DFT results

We ran r2SCAN ΔSCF on HSE06 geometries on a C atom (bonded to 4 Si at 1.86 to 1.90 Å; 0.7 Å into the 4H-SiC from the interface at the C face (000-1) of 4H-SiC) in a stack of model 3 of a 4H-SiC slab with SiO2-covered polar surfaces (remark: atoms' shifts narrowly missed their lab check; one small model of the interface) and found that its core-level C 1s binding-energy shift (relative to the mean line inside the 4H-SiC) is 0.30 eV. We ran r2SCAN+rVV10 on TiCl4 adsorbed on a bare ZrN(100) slab (molecular adsorption, coverage 0.73 nm⁻²) and found that its shortest bond from adsorbate Cl to surface Zr is 2.59 Å, its shortest bond from adsorbate Ti to surface N is 2.01 Å and its largest change in Ti-Cl bond length on adsorption is 0.281 Å. We ran binary-encounter-Bethe (BEB) theory on Hartree-Fock orbitals with an ωB97M-V threshold on gaseous W(NtBu) (name: (tert-butylimido)tungsten) (remark: not checked against measurements; Hartree-Fock's electronic state may differ from DFT's) and found that its total electron-impact ionization cross section at 8 eV is 0.402 Å², its total electron-impact ionization cross section at 10 eV is 1.11 Å², its total electron-impact ionization cross section at 12 eV is 2.11 Å², its total electron-impact ionization cross section at 15 eV is 3.94 Å², its total electron-impact ionization cross section at 20 eV is 7.72 Å² and its total electron-impact ionization cross section at 30 eV is 12.9 Å². We ran RPBE//rev-vdW-DF2 on CH2NH2* → CHNH2* + H* on Al/Rh-terminated RhAl(110) (remark: not checked against measurements) and found that its reaction energy (each species adsorbed separately) is 0.01 eV. We ran hybrid DFT (HSE06) on a Zn vacancy complexed with substitutional Mg on the Zn site in wurtzite ZnO (space group P63mc) (charge -1, spin 1/2, about Cs symmetry, nucleus: Zn with 4 O at 1.96 to 1.99 Å, 3.56 Å from the atom with the most spin, mean of 2 alike) (remark: the isotropic part lacks core polarization) and found that its isotropic ⁶⁷Zn hyperfine coupling a is -0.97 MHz and its axial ⁶⁷Zn hyperfine coupling b (A∥ = a + 2b) is 0.08 MHz. We ran DFT (r2SCAN) on an O atom (neighbours Zn at 1.96 Å (which has 4 O), Zn at 2.01 Å (4 O), Zn at 2.12 Å (5 O), In at 2.21 Å (6 O); H at 2.19 Å; 2.19 Å from the defect) at interstitial H (charge 0; as H on metal; nearest metals Zn at 1.9 Å, Zn at 2.2 Å, Zn at 2.7 Å, Zn at 2.7 Å and Zn at 2.9 Å) in amorphous In-Zn mixed oxide with a molar In-to-Zn ratio of 1:3 (remark: a learned potential made the glass; this form is never the stable one in HSE06) and found that its net s spin on the atom (in its PAW sphere) is 0.007 electrons and its net p spin on the atom (in its PAW sphere) is 0.132 electrons. When the noncentrosymmetric orthorhombic Pca2₁ polymorph of ZrO2 (-1% biaxially strained (111) film, homogeneous polarization reversal along the T-phase path) is calculated with r2SCAN+rVV10 (remark: not checked against measurements), the switching barrier is 41.5 meV per formula unit, the spontaneous polarization (half the charge switched along c) is 56.0 μC/cm² and the spontaneous polarization (normal to the film) is 33.0 μC/cm². When polar Pca2₁ HfO2 containing In on 6.25% of cation sites together with compensating O-site vacancies on 1.56% of O sites (ε_biax = -2%, (111) film, one Hf30In2O63 SQS, monodomain, axes: 1 long, 3 along P (P = 0 in fluorite)) is calculated with DFT (r2SCAN) (remark: not checked against measurements), the elastic constant C44 is 92 GPa, the elastic constant C55 is 91 GPa and the elastic constant C66 is 127 GPa. When the second transition state in the aqueous cleavage of the Si-O bond of Si(OH)3-OSiH3 (a cluster model of SiO2) by NH2OH (by its O) (3 further explicit waters, etchant at 1 mol/L, associative path; at this point: H transfer) is calculated with B3LYP-D4/C-PCM, the Si-O distance (bond to the leaving group) is 1.858 Å and the magnitude of the imaginary frequency is 387 cm-1. When the reaction HCN* → CH* + N* on Si-terminated ZrSi2(021) (axes c < a < b) is calculated with r2SCAN+rVV10//rev-vdW-DF2 (remark: not checked against measurements), the reaction energy (each species adsorbed separately) is -1.20 eV. We ran r2SCAN+rVV10 on the C2H6/anatase TiO2(101) adsorption system with a bare substrate (molecular adsorption, coverage 0.86 nm⁻²) and found that its net Bader charge on the adsorbate is 0.01 e and its vacuum level shift on adsorption is -0.21 eV. We ran r2SCAN+rVV10 on HfF4/β-Si3N4(0001) with 6.0 F nm⁻² and 6.0 NH nm⁻² (molecular adsorption, coverage 0.67 nm⁻²) and found that its deformation energy of the surface is 0.08 eV, its deformation energy of the adsorbate is 0.12 eV, its interaction energy of the deformed adsorbate and surface is -0.97 eV, its nonlocal dispersion term of the adsorption energy is -0.23 eV, its zero-point energy change on adsorption is 0.02 eV and its highest harmonic wavenumber of the adsorbate is 680 cm-1. We ran ωB97M-V//r2SCAN+rVV10 on HfCl4 on the bare (111) surface of bixbyite Y2O3 (molecular adsorption, coverage 0.52 nm⁻²) (remark: not checked against measurements; at best metastable, as a reacted form is lower in r2SCAN+rVV10) and found that its adsorption energy (negative if bound) is -4.02 eV. When CH2NCCH* → CHCNCH* + H* on Al/Co-terminated CoAl(110) is calculated with optB88-vdW//rev-vdW-DF2 (remark: the same calculation in rev-vdW-DF2 missed its lab check), the activation barrier from the adsorbed reactant is 0.43 eV and the energy of the transition state relative to the gas-phase reactant is -2.78 eV. When gaseous CrF⁻ (quintet, anion of: chromium monofluoride) is calculated with ωB97X-D3(BJ), the Hirshfeld charge on the Cr atom is -0.54 e, the Hirshfeld charge on the F atom is -0.46 e, the Hirshfeld spin population on the Cr atom is 3.95 and the Hirshfeld spin population on the F atom is 0.05. When the gas-phase reaction Ag(EtCp) → Ag + EtCp is calculated with ωB97M-V//PBE0-D3(BJ) (remark: not checked against measurements), the bond dissociation enthalpy at 298 K is 139.4 kJ/mol, the Gibbs energy of reaction at 298 K and 1 bar is 103 kJ/mol, the Gibbs energy of reaction at 500 K and 1 bar is 77 kJ/mol and the Gibbs energy of reaction at 700 K and 1 bar is 50 kJ/mol. When a lattice Mg atom given an initial recoil energy in MgO (space group Fm-3m) (coordination 6 O, 184-atom box, 0 K, recoil angle ≈3° to [211] and 37° to a PKA-to-neighbor bond vector, impact parameter b = 1.1 Å for O 3.5 Å ahead) is calculated with r2SCAN molecular dynamics (remark: this method missed its lab check in oxides; from the kinematics of one head-on collision with a free atom), the minimum H ion energy to give the threshold recoil (for any lasting damage) is 352 eV, the minimum He ion energy to give the threshold recoil (for any lasting damage) is 111 eV, the minimum B ion energy to give the threshold recoil (for any lasting damage) is 63.1 eV, the minimum F ion energy to give the threshold recoil (for any lasting damage) is 54.6 eV, the minimum Ar ion energy to give the threshold recoil (for any lasting damage) is 57.2 eV and the minimum As ion energy to give the threshold recoil (for any lasting damage) is 72.7 eV. We ran DFT (r2SCAN) on an In atom (neighbours O at 2.12, 2.14, 2.15, 2.22 and 2.34 Å; H at 1.80 Å; nearest metal Zn at 3.10 Å; 1.8 Å from the defect) at interstitial H (charge -1; as H on metal; nearest metals In at 1.8 Å, In at 2.2 Å, Ga at 2.9 Å, In at 3.0 Å and Zn at 3.7 Å) in amorphous mixed oxide of indium, gallium and zinc in the atomic proportions 3:1:1 (remark: such values missed their lab check, which had only other elements; a learned potential made the glass; usually not the lowest form at this charge; includes a lasting rearrangement of the glass) and found that its quadrupole coupling C_Q of ¹¹⁵In is -245 MHz and its field-gradient asymmetry η is 0.48. We ran ωB97M(2)//PBE0-D3(BJ) on the gas-phase reaction SnEtCl3 → SnCl3 + Et and found that its bond dissociation enthalpy at 298 K is 280.7 kJ/mol. When the unimolecular decomposition of CH2FCHF(g) to CH2FCH(g) and F(g) (parent molecule: 1,2-difluoroethyl radical) is calculated with B2GP-PLYP-D3(BJ)//ωB97X-D3(BJ) (remark: not checked against measurements; a ground state's spin is unsure), the bond dissociation energy at 0 K is 5.16 eV. We ran rev-vdW-DF2 on the reaction SiCH3* → CH3* + Si* on Si-terminated hexagonal MoSi2(10-11) (remark: this method missed its lab check) and found that its activation barrier from the adsorbed reactant is 1.46 eV. We ran optB88-vdW//r2SCAN+rVV10 on the reaction Mo(CO)6 → Mo(CO)6* (between the inhibitors) at a full inhibitor layer of 2,2,6,6-tetramethyl-3,5-heptanedione (enol) (bound by Hthd → C11H19O2* + ½ H2; 1.3 per nm²) on pristine W(110) (surface cell area 1.48 nm²) (remark: not checked against measurements; the top may be a constrained point on the way into the layer) and found that its transition-state energy (relative to the separated reactants) is 0.73 eV. We ran r2SCAN+rVV10 on the clean C(100)-(2×1) surface of diamond, with symmetric dimers, after uptake of 23.7 O atoms/nm² (1.01 nm² supercell) (remark: a rebuilt layer, which a real surface needn't reach; r2SCAN+rVV10's magnetism here may be an artefact; this method missed its lab check on level shifts) and found that its highest occupied level of the slab (relative to vacuum) is -9.29 eV and its lowest unoccupied level of the slab (relative to vacuum) is -6.40 eV. When a neutral Si atom on Al's site in clean (10-10)-oriented AlN surface (1.23 nm² supercell) is calculated with r2SCAN+rVV10, the mean length of the Si atom's bonds to the host (in the top atomic layer) is 1.78 Å, the mean length of the Si atom's bonds to the host (in the second atomic layer) is 1.76 Å, the mean length of the Si atom's bonds to the host (in the third atomic layer) is 1.77 Å, the mean length of the Si atom's bonds to the host (in the fourth atomic layer) is 1.77 Å and the mean length of the Si atom's bonds to the host (in the sixth atomic layer) is 1.78 Å. We ran r2SCAN+rVV10 on the etch step (*Ge)SiH2F + H2O(g) → *GeH + SiH2F(OH)(g) (H2O breaking the last Si-Ge back bond) on Ge(111) with a monolayer of H (one on each outermost Ge atom) (cell area 1.25 nm²) and found that its zero-point correction to the activation barrier (from the adsorbed state) is -0.03 eV, its zero-point correction to the transition-state energy (relative to the separated reactants) is 0.06 eV, its zero-point correction to the adsorption energy before reaction is 0.1 eV and its zero-point correction to the reaction energy (from the separated reactants to the separated products) is -0.01 eV. When tin replacing antimony at the intrinsic stacking fault on the (111) plane in AlSb (space group F-43m) (in the q = -1 charge state) is calculated with HSE06 on r2SCAN geometries (VASP) (remark: not checked against measurements; uncertain by about 0.005 eV from the potential step across the fault), the segregation energy (on the site nearest the fault plane, negative if bound, from the side of the polar fault on which the guest's energy is lower) is 0.005 eV and the segregation energy (on the lowest site near the fault, negative if bound, from the side of the polar fault on which the guest's energy is lower) is 0.001 eV. When Re on the Al site in Al6Re (space group Cmcm) (Al 8e site) is calculated with PBEsol + defect scattering theory (remark: not checked against measurements; only the initial slope, as a whole at.% may add far less), the residual resistivity in the dilute limit (averaged over directions) is 107 μΩ cm per at.%. We ran optB88-vdW//rev-vdW-DF2 on CO adsorbed on Al-terminated θ-CuAl2(001) (remark: the same calculation in rev-vdW-DF2 missed its lab check on binding energies) and found that its harmonic free energy of adsorption at 10 Pa (200 °C) is 0.35 eV, its harmonic free energy of adsorption at 10 Pa (300 °C) is 0.61 eV and its harmonic free energy of adsorption at 10 Pa (400 °C) is 0.86 eV. When one phosphorus atom incorporated on the titanium sublattice of Al3Ti at 1.3 Å below the aluminum-terminated (110) face (off-site relaxation of P) is calculated with RPBE on rescaled rev-vdW-DF2 geometries (remark: the same calculation in rev-vdW-DF2 missed its lab check on pure metals), the substitution energy (P taken from gaseous PH3 minus 3/2 H2, Ti returned to solid Ti) is 1.97 eV and the segregation energy (from the like site 4.0 Å deep, negative if this site is favored) is 0.14 eV. When the O-site N dopant in a-InGaZnO4 (270 K/ps quench) (fourfold O site in the pristine host, with Ga at 1.88 Å, In at 2.08 and 2.36 Å, and Zn at 2.28 Å) is calculated with DD-PBE0 (remark: a learned potential made the glass; not checked against measurements, and a related check on crystals missed; a single hole may be bound too weakly; one site in one model; includes a lasting rearrangement of the glass), the effective correlation energy U is 0.15 eV. We ran DFT (PBEsol) on P21/c HfO2 with 12.5% of the cations replaced by Gd and 12.5% by Nb (unstressed, disorder represented by a single Hf24Gd4Nb4O64 quasirandom cell) and found that its mean static permittivity (at fixed strain) is 20.5, its lowest principal static permittivity (at fixed strain) is 16.4, its middle principal static permittivity (at fixed strain) is 21.2 and its highest principal static permittivity (at fixed strain) is 23.8. We ran r2SCAN+rVV10//rev-vdW-DF2 on CH3NHCH2* on Rh(111) (remark: the same calculation in rev-vdW-DF2 missed its lab check; the slab's lower magnetic state isn't used) and found that its formation energy (against CH4(g), NH3(g) and H2(g)) is 0.91 eV.